[r2SCAN] ordered Hf₀.₅Zr₀.₅NiP (space group P3̄m1): net spin moment = 0.00 μ_B/atom
[r²SCAN+rVV10] AgCo2GaSe4 (space group Pmn21): net spin moment = 0.00 μ_B/atom
[HSE06] LiAs5O12 (space group P21/m): net spin moment = 0.00 μ_B/atom
[r2SCAN] MgZr₃H₈ (space group Pm3̄m): net spin moment = 0.00 μ_B/atom
[r2SCAN] Y₃BeB₅ (space group P6̄2m): net spin moment = 0.00 μ_B/atom
[r2SCAN] Pd6Si2B (space group P-62m): net spin moment = 0.00 μ_B/atom
[PBE] KRhO₂ (space group R3̄m): net spin moment = 0.00 μ_B/atom
[PBE] CsNiI₃ (space group P6₃/mmc): net spin moment = 0.00 μ_B/atom